DFT results

Crystal	Symmetry	System	Functional	Remark	Result	experimental value
zinc blende Ge0.5Si0.5	-	-	AMSET without the carriers' screening of phonons (r2SCAN's bands fitted to HSE06's, with spin-orbit coupling)	-	AMSET thermopower at 600 K for 10¹⁹ cm⁻³ hole doping 380 uV/K; polar optical phonon scattering rate of holes in the pure crystal at 600 K 0 per ps; polar optical phonon (POP) fraction of intrinsic hole scattering at 600 K 0.00 %; AMSET-predicted p-type electrical conductivity at a carrier density of 10¹⁹ cm⁻³ and T = 600 K 454 S/cm	-
La5Hg2	C2/c, no. 15	(110) slab	r2SCAN	-	surface energy γ 0.83 J m⁻²	-
Zn3MoN4	Pmn21	-	HSE06	-	calculated band gap 3.40 eV	-
calcium bismuth tantalate (CaBi2Ta2O9)	Cmc21, no. 36	-	Meep, on r2SCAN with the gap of HSE06	-	polarization extinction ratio (PER) of the wire grid at 248 nm 4.3 dB; transmission of the wire grid at 248 nm 86 %	-
Cu2HgGeSeS3	Cm, no. 8	-	HSE06	-	calculated band gap 0.94 eV	-
HgBeTe2	I-42d, no. 122	temperature: 600, bands: hse06, carriers: electrons, doping: 19	strained cells' stresses (r2SCAN)	-	longitudinal modulus M passed to AMSET 82 GPa	-
Li5TaO5	C2/m, no. 12	temperature: 300, mass of: Li, mass: 1.0	Boltzmann equation in r2SCAN, with Li's mass set to 1	-	wave-like tunneling fraction of the lattice thermal conductivity at 300 K from the Boltzmann transport equation in r2SCAN with the mass of one element altered 3.93 %; 4-phonon to total scattering rate ratio τ_4ph⁻¹/τ_tot⁻¹ for heat-carrying modes with one element's mass rescaled (phonon BTE, r2SCAN, 300 K) 15.2 %; phonon MFP at 50% κL accumulation at 300 K from the r2SCAN BTE with the atomic mass of one element modified 48.7 nm; r2SCAN phonon thermal conductivity in the a direction at 300 K from Boltzmann transport theory with one element's mass artificially altered 7.09 W/(m·K); b-axis lattice thermal conductivity at 300 K (BTE, r2SCAN) with the atomic mass of one element changed 16.80 W/(m·K); phonon thermal conductivity in the c direction at 300 K from the BTE with r2SCAN force constants and one element assigned a different mass 7.46 W/(m·K)	-
CsAg2NbSe4	Ama2, no. 40	-	HSE06	-	calculated band gap 2.37 eV	-
barium monoferrite (BaFe2O4)	Cmc21, no. 36	-	Boltzmann equation in r2SCAN+U	without scattering by spins	ratio of the largest to the smallest principal lattice thermal conductivity at 300 K in r2SCAN with a Hubbard U correction 1.21; smallest eigenvalue of the κ_lat tensor (r2SCAN+U, T = 300 K) 2.08 W/(m·K); Tr(κph)/3 at 300 K from the phonon Boltzmann equation at the r2SCAN+U level 2.28 W/(m·K)	-
KTlGeS3	C2/m, no. 12	-	r2SCAN+rVV10	-	elastic shear modulus 8 GPa; tensile modulus 21 GPa	-
SrLaMnSbO6	Pc, no. 7	-	r2SCAN	-	r2SCAN BTE mean free path Λ50 at 50% thermal conductivity accumulation at 300 K 45.3 nm; four-phonon (4ph) share of scattering among the phonons responsible for heat transport at 300 K from the Peierls–Boltzmann equation in r2SCAN 5.8 %	-
MgAgIn2	P4/mmm	-	r2SCAN	-	magnetization M 0.00 μB/atom	-
La438 (La4Ni3O8)	I4/mmm, no. 139	-	r2SCAN+U	-	phonon mean free path at 50% cumulative lattice thermal conductivity at 300 K (BTE, r2SCAN+U) 14.2 nm; four-phonon scattering fraction for heat-carrying modes at 300 K from the Boltzmann transport equation with r2SCAN+U 9.4 %	-
BiOS	I4/mmm	(101) surface	r2SCAN+rVV10	-	surface energy γ 0.61 J m⁻²	-
Ag2CdSiTe4	I-42m, no. 121	-	r2SCAN+rVV10	-	crystallographic density Dx 5.81 g/cm3; signed distance to the hull of all other phases (positive above) 13 meV atom⁻¹; atomization energy per atom 2.99 eV per atom	-
KBe2(BO3)F2	R32	-	r2SCAN+rVV10	-	crystallographic density Dx 2.53 g/cm3; signed distance to the hull of all other phases (positive above) -22 meV atom⁻¹; atomization energy per atom 5.89 eV per atom	density = 2.4 g/cm³ (single crystal)
Ag2ZnGeTe4	I-4, no. 82	-	r2SCAN	-	mean atomic volume 30.5 Å3/atom	-
Sr3Si4	C2/c, no. 15	-	r2SCAN	-	charge-current spin polarization Pj (majority spin positive) 0.00 %; minimum plasma energy ħω_p over all directions 1.65 eV; intraband plasma frequency maximised over crystal directions 3.17 eV; resistivity–mean free path product 33.6 10⁻¹⁶ Ω m²; (ρλ)_min (best transport axis) 20.5 10⁻¹⁶ Ω m²; ρ × λ (worst-case axis) 58.5 10⁻¹⁶ Ω m²	-
Ca4MnTe5	I-4, no. 82	-	HSE06, on the structure from r2SCAN+rVV10	-	high-frequency dielectric constant 4.20	-
Mg2ZnSe2S	Cmc21	-	HSE06	-	formation energy per atom -1.27 eV per atom	-
Fe4Ni3	P-1, no. 2	-	r2SCAN	-	maximum atomic magnetic moment μ_max 2.93 μB; μ_0M_s 1.98 T; magnitude of the spin polarisation P at the Fermi energy 60 %; energy gain of the FM state over the most stable alternative spin configuration 52 meV per magnetic atom	-
Ga11S16	P-4m2, no. 115	(110) slab	r2SCAN	-	electron work function 4.64 eV	-
NaGaO2	Pna21	-	HSE06	-	calculated lowest direct bandgap 4.69 eV	-
Na13Cd2	P-1	(-111) surface	r2SCAN+rVV10	-	surface energy γ 0.31 J m⁻²	-
IrGa2	Cmcm, no. 63	-	r2SCAN+rVV10, from the optical spectrum	-	Drude plasma energy ħω_p 4.52 eV	-
K2TeS3	P21/c	-	HSE06	-	300 K lattice thermal conductivity (LTC) along a from the Peierls–Boltzmann equation using HSE06 0.65 W/(m·K); κL along b at 300 K (BTE, HSE06) 0.36 W/(m·K); lattice thermal conductivity along the c axis at 300 K (BTE, HSE06) 0.66 W/(m·K); cutoff MFP giving half of the total lattice thermal conductivity at 300 K by the BTE with the HSE06 hybrid functional 11.5 nm; isotopically pure mean κL at 300 K (HSE06, BTE) 0.55 W/(m·K); 4ph share of the total scattering rate of heat-carrying phonons at 300 K (HSE06 phonon BTE) 16.7 %	-
ZrSi2O6	C2/c, no. 15	-	r2SCANh	-	static relative permittivity 8.8	-
Ti5Mo3	C2/m	-	r2SCAN	-	elastic shear modulus 42 GPa; tensile modulus 116 GPa	-
Sc2SeS2	Fddd	temperature: 600, bands: hse06, carriers: electrons, doping: 19	r2SCAN's bands fitted to HSE06's (with spin-orbit coupling)	-	Eg of the adopted band structure in HSE06 with spin-orbit interaction 1.49 eV	-
Hg3BeS4	I-42m, no. 121	-	DD-RSH-CAM with spin-orbit coupling	-	calculated band gap 1.60 eV	-
Y3As2Te	P-3m1, no. 164	pair: As Te	PET-MAD, in a cluster expansion on structures that the potential relaxed and DFT didn't	-	order–disorder transition temperature from an MLIP-based cluster expansion 500 K; T for full site disorder (MLIP-based CE) 530 K; fraction of antisite defects at 1000 K (ML potential cluster expansion) 66.6 %; ordering energy from an MLIP-based cluster expansion 20 meV atom⁻¹	-
ZnH3CPO4	R-3, no. 148	-	HSE06	-	calculated lowest direct bandgap 6.76 eV	-